| compound | case | method | remark | result |
|---|---|---|---|---|
| aqueous etch step in which H2O, aided by ethylenediamine (en), breaks the Si-O bond of the SiO2 model cluster Si(OSiH3)2F-OSiH3 | extra explicit waters: 3, etchant: 1 M, mechanism: associative | ωB97M-V/C-PCM//B3LYP-D4 | this method missed its lab check | Gibbs energy of the reactant complex relative to the separated reactants (25 °C) 39.2 kJ/mol; Gibbs energy of the first transition state relative to the separated reactants (Si-O forms and H transfer, 25 °C) 38.7 kJ/mol; Gibbs energy of the first intermediate relative to the separated reactants (adduct, 25 °C) -4.1 kJ/mol; Gibbs energy of the second intermediate relative to the separated reactants (adduct, 25 °C) 27.6 kJ/mol; Gibbs energy of the third transition state relative to the separated reactants (Si-O breaks, 25 °C) 41.0 kJ/mol; Gibbs energy of the product complex relative to the separated reactants (25 °C) 23.0 kJ/mol |
| the aqueous cleavage of the Si-C bond of Si(OH)3-CH(SiH3)2 (a cluster model of SiC or SiCO) by HF | 3 further explicit waters, etchant at 1 mol/L, associative path | PBE0-D3(BJ)/SMD//B3LYP-D4 | this method missed its lab check | Gibbs energy of the reactant complex relative to the separated reactants (25 °C) 12.3 kJ/mol; Gibbs energy of the first transition state relative to the separated reactants (Si-F forms, 25 °C) 60.4 kJ/mol; Gibbs energy of the intermediate relative to the separated reactants (adduct, 25 °C) 52.6 kJ/mol; Gibbs energy of the second transition state relative to the separated reactants (Si-C breaks and 2 H transfers, 25 °C) 129.2 kJ/mol; Gibbs energy of the product complex relative to the separated reactants (25 °C) -72.3 kJ/mol |
| the aqueous cleavage of the Si-N bond of SiF-NH at a corner of the cage Si4(NH)6, whose other corners bear H (a cluster model of silicon nitride) by acid hydrolysis with H3O⁺ | 3 further explicit waters, etchant at 1 mol/L, associative path | r2SCAN-D4/SMD//B3LYP-D4 | this method missed its lab check | Gibbs energy of the reactant complex relative to the separated reactants (25 °C) -0.7 kJ/mol; Gibbs energy of the first transition state relative to the separated reactants (Si-O forms, 25 °C) 12.5 kJ/mol; Gibbs energy of the intermediate relative to the separated reactants (adduct, 25 °C) -24.6 kJ/mol; Gibbs energy of the second transition state relative to the separated reactants (Si-N breaks and 3 H transfers, 25 °C) -24.4 kJ/mol; Gibbs energy of the product complex relative to the separated reactants (25 °C) -132.2 kJ/mol |
| aqueous oxidation of the Si-H bond of Si(SiH3)(PH2)(OH)-H (a cluster model of silicon with phosphorus) by H2O2 | 1 M etchant, +3 explicit H2O, multi-step oxidation | DLPNO-CCSD(T)/CBS//B3LYP-D4 plus ωB97M-V/SMD solvation | this method missed its lab check | Gibbs energy of the reactant complex relative to the separated reactants (25 °C) 27.9 kJ/mol; Gibbs energy of the intermediate relative to the separated reactants (adduct, 25 °C) 86.9 kJ/mol; Gibbs energy of the second transition state relative to the separated reactants (H-O forms, Si-H breaks, O-O breaks and H transfer, 25 °C) 119.3 kJ/mol; Gibbs energy of the product complex relative to the separated reactants (25 °C) -432.3 kJ/mol |
| aqueous cleavage of the Sb-O bond of Sb(OH)2-OSb(OH)2 (a cluster model of the native oxide of a III-V compound of Sb) by HF with H3O⁺ | explicit solvation by 3 extra waters, 1 molar etchant in preassociated form, associative channel | r2SCAN-D4/SMD//B3LYP-D4 | this method missed its lab check | Gibbs energy of the reactant complex relative to the separated reactants (25 °C) 2.3 kJ/mol; Gibbs energy of the first intermediate relative to the separated reactants (adduct, 25 °C) -21.5 kJ/mol; Gibbs energy of the second intermediate relative to the separated reactants (adduct, 25 °C) -11.5 kJ/mol; Gibbs energy of the product complex relative to the separated reactants (25 °C) -20.0 kJ/mol |
| hydrolytic Si–O scission aided by HF(aq) in the Si(OSiH3)2(CH3)-OSiH3 cluster representing a low-k SiCOH dielectric | adduct-free direct pathway, 1 M etchant, 3 added explicit waters | ωB97M-V/SMD//B3LYP-D4 | this method missed its lab check | Gibbs energy of the reactant complex relative to the separated reactants (25 °C) 33.5 kJ/mol; Gibbs energy of the transition state relative to the separated reactants (Si-O forms, Si-O breaks and 5 H transfers, 25 °C) 105.0 kJ/mol; Gibbs energy of the product complex relative to the separated reactants (25 °C) 41.7 kJ/mol |
| the aqueous cleavage of the Si-Si bond of SiH2(OH)-SiF3 (a cluster model of silicon) by HF2⁻ | 3 further explicit waters, etchant at 1 mol/L, associative path | ωB97M-V/SMD//B3LYP-D4 | this method missed its lab check | Gibbs energy of the reactant complex relative to the separated reactants (25 °C) 3.2 kJ/mol; Gibbs energy of the first transition state relative to the separated reactants (Si-F forms, 25 °C) 22.1 kJ/mol; Gibbs energy of the first intermediate relative to the separated reactants (adduct, 25 °C) -0.9 kJ/mol; Gibbs energy of the second transition state relative to the separated reactants (Si-Si breaks, 25 °C) 6.5 kJ/mol; Gibbs energy of the second intermediate relative to the separated reactants (with the bond broken and a new group on the center, 25 °C) -6.6 kJ/mol; Gibbs energy of the third transition state relative to the separated reactants (Si-F forms and H transfer, 25 °C) 7.4 kJ/mol |
| Si–Ge bond-breaking reaction of the SiGe model cluster Si(GeH3)(OH)2-GeH3 with HF and HCl in water | explicit solvation by 3 extra waters, 1 molar etchant in preassociated form, associative channel | ωB97M-V/C-PCM//B3LYP-D4 | this method missed its lab check | Gibbs energy of the reactant complex relative to the separated reactants (25 °C) 19.3 kJ/mol; Gibbs energy of the first transition state relative to the separated reactants (Si-F forms and H transfer, 25 °C) 73.5 kJ/mol; Gibbs energy of the first intermediate relative to the separated reactants (adduct, 25 °C) 66.2 kJ/mol; Gibbs energy of the second transition state relative to the separated reactants (Si-Ge breaks, 25 °C) 82.1 kJ/mol; Gibbs energy of the second intermediate relative to the separated reactants (with the bond broken and a new group on the center, 25 °C) 68.9 kJ/mol; Gibbs energy of the product complex relative to the separated reactants (25 °C) -93.3 kJ/mol |
| the aqueous cleavage of the Si-O bond of Si(OSiH3)2(CH3)-OSiH3 (a cluster model of a low-k organosilicate) by HF with acetic acid | 3 further explicit waters, etchant at 1 mol/L, its parts already together, associative path | ωB97M-V/SMD//B3LYP-D4 | this method missed its lab check | Gibbs energy of the reactant complex relative to the separated reactants (25 °C) 30.4 kJ/mol; Gibbs energy of the first transition state relative to the separated reactants (Si-F forms and 2 H transfers, 25 °C) 71.5 kJ/mol; Gibbs energy of the first intermediate relative to the separated reactants (adduct, 25 °C) 64.5 kJ/mol; Gibbs energy of the second transition state relative to the separated reactants (H transfer, 25 °C) 68.6 kJ/mol; Gibbs energy of the second intermediate relative to the separated reactants (adduct, 25 °C) 48.1 kJ/mol; Gibbs energy of the product complex relative to the separated reactants (25 °C) 20.6 kJ/mol |
| aqueous cleavage of the Si-O bond of Si(OH)2-O in the ring Si(OH)2O(SiH2O) (a cluster model of strained SiO2) by F⁻ | extra explicit waters: 3, etchant: 1 M, mechanism: associative | ωB97M-V/SMD//B3LYP-D4 | this method missed its lab check | Gibbs energy of the reactant complex relative to the separated reactants (25 °C) 8.7 kJ/mol; Gibbs energy of the first transition state relative to the separated reactants (Si-F forms, 25 °C) 23.4 kJ/mol; Gibbs energy of the intermediate relative to the separated reactants (adduct, 25 °C) -30.0 kJ/mol; Gibbs energy of the second transition state relative to the separated reactants (Si-O breaks, 25 °C) -28.3 kJ/mol; Gibbs energy of the product complex relative to the separated reactants (25 °C) -72.7 kJ/mol |
| the aqueous cleavage of the Si-O bond of Si(OH)-O at a corner of the cage Si4O6, whose other corners bear H (a cluster model of SiO2) by water | 3 further explicit waters, in pure water, associative path | PBE0-D3(BJ)/SMD//B3LYP-D4 | this method missed its lab check | Gibbs energy of the reactant complex relative to the separated reactants (25 °C) 9.6 kJ/mol; Gibbs energy of the first transition state relative to the separated reactants (Si-O forms, 25 °C) 41.8 kJ/mol; Gibbs energy of the first intermediate relative to the separated reactants (adduct, 25 °C) 26.7 kJ/mol; Gibbs energy of the second intermediate relative to the separated reactants (adduct, 25 °C) 40.8 kJ/mol; Gibbs energy of the third transition state relative to the separated reactants (Si-O breaks and H transfer, 25 °C) 58.3 kJ/mol; Gibbs energy of the product complex relative to the separated reactants (25 °C) -64.2 kJ/mol |
| aqueous cleavage of the Si-Si bond of SiH2(OH)-SiH2CH3 (a cluster model of carbon-doped silicon) by HF2⁻ | extra explicit waters: 3, etchant: 1 M, mechanism: associative | LC-ωPBE-D3(BJ)/SMD//B3LYP-D4 | this method missed its lab check | Gibbs energy of the reactant complex relative to the separated reactants (25 °C) 22.9 kJ/mol; Gibbs energy of the first transition state relative to the separated reactants (Si-F forms, 25 °C) 66.2 kJ/mol; Gibbs energy of the intermediate relative to the separated reactants (adduct, 25 °C) 38.3 kJ/mol; Gibbs energy of the second transition state relative to the separated reactants (Si-Si breaks and 2 H transfers, 25 °C) 110.4 kJ/mol; Gibbs energy of the product complex relative to the separated reactants (25 °C) -95.2 kJ/mol |